First-principles data

CuAu3La4 (space group #25) by r²SCAN => density ρ 9.258 g/cm^3, average nearest-neighbor distance 3.089 Å, unit-cell parameter a 3.989 Å, length of lattice vector b 4.761 Å, cell parameter along the c axis 11.43 Å, mean distance between the Au site and its first-shell neighbors 3.153 Å
PbSiGe2 (space group #38) by r²SCAN => density ρ 6.056 g/cm^3, average nearest-neighbor distance 2.491 Å, unit-cell parameter a 4.150 Å, length of lattice vector b 8.402 Å, cell parameter along the c axis 11.97 Å, average nearest-neighbor distance at the 4-coordinate Pb site 2.697 Å
C7H4I2Se (space group #11) by r2SCAN+D3(BJ) => density ρ 3.169 g/cm^3, average nearest-neighbor distance 1.353 Å, unit-cell parameter a 4.239 Å, length of lattice vector b 14.86 Å, cell parameter along the c axis 7.058 Å, conventional unit-cell parameter β 97.39 deg
CoGdGe3 (space group #107) by GGA-PBEsol => density ρ 8.350 g/cm^3, average nearest-neighbor distance 2.421 Å, unit-cell parameter a 4.219 Å, cell parameter along the c axis 9.700 Å, average nearest-neighbor distance at the 17-coordinate Gd site 3.218 Å
Y6ScBN8 (space group P2/m) by r²SCAN => density ρ 5.442 g/cm^3, average nearest-neighbor distance 2.282 Å, unit-cell parameter a 5.997 Å, length of lattice vector b 3.282 Å, cell parameter along the c axis 10.97 Å, conventional unit-cell parameter β 97.86 deg
B1 niobium(IV) carbide, (110) in-plane biaxial strain of +0.8% by r²SCAN => density ρ 7.655 g/cm^3, average nearest-neighbor distance 2.245 Å, d_min(Nb–first shell) 2.245 Å, longest Nb bond length in the first coordination shell 2.259 Å, εzz (z normal to the (110) plane) -0.471 % [observed: unstrained NbC (Fm-3m): density = 7.83 g/cm³]
MgY2Zn2Cd2 (space group P-1), P-1 order with 29% unlike pairs by r²SCAN => density ρ 5.990 g/cm^3, average nearest-neighbor distance 2.779 Å, unit-cell parameter a 5.745 Å, length of lattice vector b 7.425 Å, cell parameter along the c axis 8.157 Å
SnPd4U (space group #216) by GGA-PBEsol => density ρ 12.38 g/cm^3, average nearest-neighbor distance 2.799 Å, unit-cell parameter a 7.487 Å, average nearest-neighbor distance at the 6-coordinate Pd site 2.647 Å
Au2CdZn (space group P4/mmm), started as P4/mmm by r²SCAN => density ρ 13.77 g/cm^3, average nearest-neighbor distance 2.767 Å, shortest interatomic distance involving Au 2.705 Å
RuLiS3 (space group #148) by r²SCAN => density ρ 3.923 g/cm^3, average nearest-neighbor distance 2.365 Å, unit-cell parameter a 6.260 Å, cell parameter along the c axis 15.28 Å, average nearest-neighbor distance at the 5-coordinate S site 2.555 Å
Ag2GaO4 (space group I41/a) by r²SCAN => density ρ 7.205 g/cm^3, average nearest-neighbor distance 1.980 Å, unit-cell parameter a 5.521 Å, cell parameter along the c axis 10.57 Å, average nearest-neighbor distance at the 8-coordinate Ga site 2.307 Å
copper antimony ditelluride (CuSbTe2) (space group #38) by r²SCAN => density ρ 7.214 g/cm^3, average nearest-neighbor distance 2.728 Å, unit-cell parameter a 4.045 Å, length of lattice vector b 5.783 Å, cell parameter along the c axis 8.669 Å, average nearest-neighbor distance at the 6-coordinate Cu site 2.760 Å
HfPdBi (space group P-62m) by r²SCAN => density ρ 13.12 g/cm^3, average nearest-neighbor distance 2.795 Å, unit-cell parameter a 7.164 Å, cell parameter along the c axis 4.221 Å, mean distance between the Bi site and its first-shell neighbors 2.794 Å
Pt3Co3Mo4 (space group #156) by r²SCAN => density ρ 13.25 g/cm^3, average nearest-neighbor distance 2.654 Å, unit-cell parameter a 2.731 Å, cell parameter along the c axis 22.23 Å, average nearest-neighbor distance at the 12-coordinate Pt site 2.716 Å
Pb2MgMoO6 (space group C2/m) by GGA-PBEsol => density ρ 8.400 g/cm^3, average nearest-neighbor distance 2.063 Å, unit-cell parameter a 9.651 Å, length of lattice vector b 5.599 Å, cell parameter along the c axis 5.670 Å, conventional unit-cell parameter β 125.5 deg
SnAl6Ag (space group #123) by r²SCAN => density ρ 4.615 g/cm^3, average nearest-neighbor distance 2.853 Å, unit-cell parameter a 4.168 Å, cell parameter along the c axis 8.045 Å, average nearest-neighbor distance at the 12-coordinate Al site 2.914 Å
Pd5Co (space group #65) by GGA-PBEsol => density ρ 11.69 g/cm^3, average nearest-neighbor distance 2.669 Å, unit-cell parameter a 3.805 Å, length of lattice vector b 11.49 Å, cell parameter along the c axis 3.839 Å, average nearest-neighbor distance at the 12-coordinate Pd site 2.709 Å
Rh8HfZn3 (space group #156) by r²SCAN => density ρ 10.87 g/cm^3, average nearest-neighbor distance 2.600 Å, unit-cell parameter a 5.064 Å, cell parameter along the c axis 8.236 Å, average nearest-neighbor distance at the 16-coordinate Zn site 2.991 Å
NiErAs (space group #216) by GGA-PBEsol => density ρ 9.328 g/cm^3, average nearest-neighbor distance 2.591 Å, unit-cell parameter a 5.984 Å, average nearest-neighbor distance at the 4-coordinate As site 2.591 Å
Ga2SiSe (space group #8) by r²SCAN => density ρ 4.407 g/cm^3, average nearest-neighbor distance 2.424 Å
RuRb4O4 (space group #12) by r²SCAN => density ρ 4.395 g/cm^3, average nearest-neighbor distance 2.300 Å, unit-cell parameter a 9.677 Å, length of lattice vector b 6.490 Å, cell parameter along the c axis 6.358 Å, conventional unit-cell parameter β 106.4 deg
Sn7Pd3 (space group #229) by r²SCAN => density ρ 8.414 g/cm^3, average nearest-neighbor distance 2.828 Å, unit-cell parameter a 9.683 Å, mean distance between the Sn site and its first-shell neighbors 2.949 Å
Cs6TaNbTe8 (space group P-43m) by r²SCAN => density ρ 4.408 g/cm^3, average nearest-neighbor distance 3.055 Å, unit-cell parameter a 9.237 Å, mean distance between the Te site and its first-shell neighbors 2.626 Å
Pt2SnZrSe8 (space group #1) by r2SCAN+rVV10 => density ρ 7.110 g/cm^3, average nearest-neighbor distance 2.556 Å, unit-cell parameter a 7.106 Å, length of lattice vector b 7.115 Å, cell parameter along the c axis 13.22 Å
InCr2C (space group #160) by r²SCAN => density ρ 7.778 g/cm^3, average nearest-neighbor distance 2.189 Å, unit-cell parameter a 2.936 Å, cell parameter along the c axis 19.80 Å, average nearest-neighbor distance at the 12-coordinate In site 2.893 Å
Sc3Ti5P8 (space group R-3m) by r²SCAN => density ρ 3.888 g/cm^3, average nearest-neighbor distance 2.527 Å, unit-cell parameter a 7.203 Å, cell parameter along the c axis 17.74 Å, average nearest-neighbor distance at the 6-coordinate P site 2.552 Å
AgCo6Ni (space group #123) by GGA-PBEsol => density ρ 9.672 g/cm^3, average nearest-neighbor distance 2.457 Å, unit-cell parameter a 3.558 Å, cell parameter along the c axis 7.054 Å, average nearest-neighbor distance at the 12-coordinate Ag site 2.555 Å
BaNiIrSi2 (space group I-4m2) by r²SCAN => density ρ 7.304 g/cm^3, average nearest-neighbor distance 2.551 Å, unit-cell parameter a 3.973 Å, cell parameter along the c axis 12.80 Å, average nearest-neighbor distance at the 4-coordinate Ni site 2.330 Å
Na2H4GaO4Cl (space group #129) by GGA-PBEsol => density ρ 2.516 g/cm^3, average nearest-neighbor distance 1.394 Å, unit-cell parameter a 7.621 Å, cell parameter along the c axis 4.981 Å, average nearest-neighbor distance at the 4-coordinate Ga site 1.852 Å
Cu7Ti (space group #225) by r²SCAN => density ρ 8.347 g/cm^3, average nearest-neighbor distance 2.588 Å, unit-cell parameter a 7.319 Å, average nearest-neighbor distance at the 12-coordinate Cu site 2.588 Å
W5Mn (space group #65), AFM, alternating (010) planes by GGA-PBEsol => density ρ 18.03 g/cm^3, average nearest-neighbor distance 2.652 Å
Nb5WCo4 (space group P4/mmm) by GGA-PBEsol => density ρ 10.24 g/cm^3, average nearest-neighbor distance 2.646 Å, unit-cell parameter a 3.179 Å, cell parameter along the c axis 14.19 Å, average nearest-neighbor distance at the 8-coordinate Co site 2.640 Å